Si host + 2 B + 1 Pt − 1 Si (q = −2, config. 580952) / r2SCAN meta-GGA / energy from the start: 0.12 eV